With r²SCAN with semicore states, we obtain for a Zn atom (bonded to 5 O at 1.95 to 2.42 Å) in a-InGaZnO4 (undefected host, quenched structure no. 8) (remark: such values missed their lab check; a learned potential made the glass) a nuclear quadrupole coupling constant C_Q of ⁶⁷Zn of 32.4 MHz. With LAK on r²SCAN geometries, we obtain for a Zn atom (bonded to 5 O; 2.96 Å from the defect) at interstitial H (charge -1; as H on metal; nearest metals In at 1.9 Å, In at 1.9 Å, In at 2.8 Å, Zn at 3.0 Å and Zn at 3.2 Å) in In-Ga-Zn oxide (amorphous, 5:1:6 metal atomic ratio) (remark: such values missed their lab check; a learned potential made the glass; usually not the lowest form at this charge; the sign means little, as η is near 1) a nuclear quadrupole coupling constant C_Q of ⁶⁷Zn of -10.9 MHz.